First-principles data

We ran r2SCAN meta-GGA on YMg2CuAu4 [R-3m] and found that its volume-specific absorption cross-section σ_abs/V of a small sphere in H₂O (400–700 nm) is 20 μm²/μm³ and its volume-specific absorption cross-section σ_abs/V of a small sphere in H₂O (700–1350 nm) is 3.5 μm²/μm³. We ran r2SCAN meta-GGA on Nb2RuPtSn2 [I-42d] and found that its B/G is 2.47, its speed of sound (longitudinal) is 5.16 km/s, its shear sound velocity is 2.65 km/s, its average speed of sound is 2.96 km/s, its Debye temp. is 325 K and its κ_min is 0.79 W/mK. We ran r²SCAN+rVV10 on Ba4SnSbO [Cmcm] and found that its maximum ρλ over the transport axes is 172 ×10⁻¹⁶ Ω m² and its current spin polarization is -38 %. We ran r2SCAN meta-GGA on PtAsO4 [I41md] and found that its intraband plasma frequency is 2.94 eV, its rms band velocity at the Fermi level is 3.74 ×10⁵ m/s, its electrical resistivity times electron MFP is 22.3 ×10⁻¹⁶ Ω m², its lowest free-carrier plasma energy is 1.11 eV, its max. plasma freq. is 3.52 eV and its ρλ product along the best axis is 15.9 ×10⁻¹⁶ Ω m². When Ba2VO4 [P21/c] is calculated with r²SCAN+U, the average QTAIM atomic volume of Ba is 24.1 Å3, the average QTAIM atomic volume of V is 8.3 Å3 and the average QTAIM atomic volume of O is 16.2 Å3. When Cs3Ge2BO7 [C2/c] is calculated with r2SCAN meta-GGA, the magnitude of the B quadrupole coupling constant is 0.122 MHz and the highest ν_NQR(B) is 0.066 MHz. We ran r²SCAN+rVV10 on Ba4SbAsBr2 [P2/m] and found that its energy above hull (E_hull) is 23 meV atom⁻¹, its cohesive energy is 4.05 eV atom⁻¹, its theoretical density is 4.71 g/cm³ and its formation energy per atom including spin-orbit coupling is -1.834 eV atom⁻¹. We ran r2SCAN meta-GGA on Sc3SbO7 [Cmcm] and found that its bandgap pressure coefficient α_P is 11.4 meV/GPa, its theoretical band gap volume deformation potential is -2.14 eV, its theoretical V(∂E_g^dir/∂V) is -2.14 eV and its K is 188 GPa. When V2MoCr [Imm2] is calculated with r2SCAN meta-GGA, the local magnetic moment on Mo is 0.05 μB and the local magnetic moment on Cr is -1.15 μB. We ran r²SCAN+rVV10 on AgMgIn4Se8 [R3m] and found that its ε_2 at 0.5 eV excluding the intraband (Drude) term is 15, its ε_2 at 0.75 eV excluding the intraband (Drude) term is 5.4, its ε_2 at 1 eV excluding the intraband (Drude) term is 3.1, its ε_2 at 1.25 eV excluding the intraband (Drude) term is 2.2, its ε_2 at 1.5 eV excluding the intraband (Drude) term is 2.1 and its ε_2 at 2 eV excluding the intraband (Drude) term is 2.2. When the 193Ir Mössbauer spectrum of SrIrIn3 [Pnma] is calculated with r2SCAN meta-GGA, the δ(Ir) relative to metallic Ir is -0.32 mm/s. We ran r²SCAN+rVV10 on BaLaAgTe3 [Cmcm] and found that its average electron effective mass is 0.68 m_0.